First-principles data

Mg5ZnO6 (magnesium zinc oxide) [P-3m1], +2.25% biaxial strain in the (0001) plane; MS-PBEl; theoretical direct band gap 3.744 eV
Ti6Ga2BC [C2/m]; r2SCAN; average distance d_avg from C to the 6 nearest atoms 2.125 Å; average distance d_avg from B to the 6 nearest atoms 2.178 Å
LiAlSiSe4 [I-4]; r2SCAN+D3(BJ)+SOC; heat of formation -0.9 eV/atom
Y2C electride [R-3m]; r2SCAN; density of electronic states g(E) within roughly 0.2 eV on either side of the Fermi level 0.779 states/eV per atom; Fermi velocity averaged over the Fermi surface 2.345 10⁵ m/s
Hf-Cd-Ga compound HfCdGa2 [P4/mmm]; r2SCAN; minimum optical phonon frequency ω_min at the Γ point (imaginary modes negative) 100.0 cm-1
Ba2Cu [P-3m1]; HISS+SOC (remark: without LO-TO splitting); highest Γ-point phonon frequency 103 cm-1
NaBiSSe [R3m]; PBEsol on HSE06 bands + spin-orbit coupling; isotropically averaged electron mobility μe at 300 K 98.18 cm²/(V s); basal-plane electron mobility at 300 K 128.5 cm²/(V s); c-axis electron mobility μn (300 K) 37.51 cm²/(V s)
Ba2Cd2As2O [I4/mmm]; r2SCAN; volume 26 Å3/atom